Calculations on a C atom (in a molecule with no bond to the surface; bonded to 3 H and C; C-C 1.52 Å) of intact adsorbed Hf(NEtMe)4 on OH-terminated α-cristobalite SiO2(101) bearing 4.9 single Si–OH groups per square nanometer (areal coverage of 0.61 per square nanometer) with r2SCAN ΔSCF on r2SCAN+rVV10 geometries (remark: its lab check passed, but had no case like this; at best metastable, as a reacted form is lower) yield a C 1s binding energy (referenced to the vacuum level of the adsorbate-free surface, calibrated to one measured line) of 290.44 eV.